## LiNbO3-type ZnGeO3 (space group R3c), Rh substituting for Ge, 25% Rh
r2SCAN+D3(BJ) results
net spin moment of the cell: 1 μB
largest spin moment on one atom: 0.520 μB